First-principles data

| Crystal | System | Theory | Remark | Change in transition-state energy from the clean surface, with both energies relative to the gas [eV] |
|---|---|---|---|---|
| reaction Ru(CH2CHCHCH2)(PhEt)* → Ru(CH2CHCCH2)(PhEt)* + H* on Ru(10-15) precovered with 11.8 H per nm² | 1.69 nm² cell, PhEt: ethylbenzene | r2SCAN+rVV10//rev-vdW-DF2 | the same calculation in rev-vdW-DF2 missed its lab check on clean surfaces' barriers; it binds differently on the clean surface | 1.69 |